First-principles data

When the initial uptake of HfCl4 after the inhibitor 1-hexyne (100 Pa; a full layer wherever it stays) on clean W(110) compared with amorphous SiO₂ with an OH density of 4.1 nm⁻² (precursor gas at 10 Pa) is calculated with transition-state theory on r2SCAN+rVV10 (no better than guessing on published processes) (remark: this method missed its lab check on sticking probabilities; first steps on ideal surfaces, not a film's selectivity; one patch of a glass that a learned potential made; the limits are for a further step that takes 1 s or no time; the slab has a lower form; this approach missed its lab check on selectivity; uptake on W(110) is rough), the log10 uptake-rate ratio, W(110) over SiO₂, at 150 °C (lower bound) is -31.7, the log10 uptake-rate ratio, W(110) over SiO₂, at 250 °C (lower bound) is -29.1, the log10 uptake-rate ratio, W(110) over SiO₂, at 350 °C (lower bound) is -27.2, the upper limit of log10 of the uptake rate on W(110) over that on SiO₂ at 150 °C is -25.0, the upper limit of log10 of the uptake rate on W(110) over that on SiO₂ at 250 °C is -21.1 and the upper limit of log10 of the uptake rate on W(110) over that on SiO₂ at 350 °C is -18.4.